compound	symmetry	theory	remark	piezoelectric modulus d$_{15}$ [pC/N]	piezoelectric modulus d$_{22}$ [pC/N]	piezoelectric modulus d$_{31}$ [pC/N]	piezoelectric modulus d$_{33}$ [pC/N]
Ga$_{3}$O$_{3}$(AsO$_{4}$)	R3m, rhombohedral	r2SCAN	signs depend on the cell's orientation	3.4	3.3	0.2	2.4